{"formula": "quartz (silica)", "sg": "P3₂21", "case": "boron interstitial defect (Bᵢ), μ_tot(q = 0) = 1 μB, μ_tot(q = -1) = 0 μB, q = 0 in a metastable atomic configuration", "xc": "r2SCAN meta-GGA", "remark": "one charge is never the lowest (negative U); one vibration describes it poorly; such values missed their lab check", "mean number of phonons emitted (Huang–Rhys factor) on relaxing in charge state 0 from the charge -1 geometry": 38, "1D effective phonon energy ħΩ, charge 0, 0/-1 CCD [meV]": 31, "mean number of phonons emitted (Huang–Rhys factor) on relaxing in charge state -1 from the charge 0 geometry": 39, "1D effective phonon energy ħΩ, charge -1, 0/-1 CCD [meV]": 42, "luminescence band width at 0 K for capture of a hole by the defect with charge -1 [eV]": 0.57}